Computed values

* gas-phase dissociation InMe(OSiH3)⁻ → In(OSiH3) + CH3⁻: ωB97M-V//ωB97X-D3(BJ) (remark: not checked against measurements) E_diss at 0 K 2.55 eV
* Si(OSiH3) + H⁺ dissociation channel of isolated SiH(OSiH3)⁺: ωB97M-V//ωB97X-D3(BJ) (remark: not checked against measurements) E_diss at 0 K 8.25 eV
* the gas-phase dissociation MoCpF⁺ → MoCp + F⁺: ωB97M-V//ωB97X-D3(BJ) (remark: not checked against measurements) E_diss at 0 K 17.24 eV
* gas-phase dissociation Ga(OMe)⁺ → Ga⁺ + OCH3: ωB97M-V//ωB97X-D3(BJ) (remark: not checked against measurements) E_diss at 0 K 1.02 eV
* gas-phase dissociation GeCpMe3⁻ (in loosely held pieces) → GeMe3 + Cp⁻: ωB97M-V//ωB97X-D3(BJ) (remark: not checked against measurements; the ion is at best metastable) E_diss at 0 K 0.44 eV
* the gas-phase dissociation PdCp⁺ → Pd⁺ + Cp: ωB97M-V//ωB97X-D3(BJ) (remark: not checked against measurements) E_diss at 0 K 3.02 eV
* gas-phase dissociation Mg(NMe2)(OH)⁻ → Mg(OH) + NMe2⁻: ωB97M-V//ωB97X-D3(BJ) (remark: not checked against measurements) E_diss at 0 K 2.72 eV
* the gas-phase dissociation SiH2(NMe2)⁺ → SiH(NMe2) + H⁺: ωB97M-V//ωB97X-D3(BJ) (remark: not checked against measurements) E_diss at 0 K 9.29 eV
* gas-phase dissociation SnMe(vinyl)⁺ → Sn(vinyl)⁺ + CH3: ωB97M-V//ωB97X-D3(BJ) (remark: not checked against measurements) E_diss at 0 K 1.39 eV
* gas-phase dissociation Ta(NtBu)Br2⁻ → TaBr2⁻ + NtBu: ωB97M-V//ωB97X-D3(BJ) (remark: not checked against measurements; a ground state's spin is unsure; spin-contaminated) E_diss at 0 K 5.84 eV
* gas-phase reaction WF3(NH2)⁻ → WF3⁻ + NH2: ωB97M-V//ωB97X-D3(BJ) (remark: not checked against measurements) E_diss at 0 K 3.99 eV
* gas-phase reaction CH2CHO⁻ → CHCHO + H⁻, parent molecule: vinoxy radical: ωB97M-V//ωB97X-D3(BJ) (remark: not checked against measurements; a species has a lower, rearranged form) E_diss at 0 K 5.71 eV
* gas-phase reaction WF4Cl⁻ → WF4 + Cl⁻: ωB97M-V//ωB97X-D3(BJ) (remark: not checked against measurements) E_diss at 0 K 2.26 eV
* loss of neutral Mg from gas-phase Mg(SH)⁺ to give SH⁺: ωB97M-V//ωB97X-D3(BJ) (remark: not checked against measurements) E_diss at 0 K 5.03 eV
* CH3CF2⁺ formation from gaseous CH3CF3⁺ by neutral loss of F, parent molecule: 1,1,1-trifluoroethane: ωB97M-V//ωB97X-D3(BJ) (remark: not checked against measurements) E_diss at 0 K 0.84 eV
* the gas-phase dissociation CHBr3⁻ → CHBr2 + Br⁻: ωB97M-V//ωB97X-D3(BJ) (remark: not checked against measurements) E_diss at 0 K 0.30 eV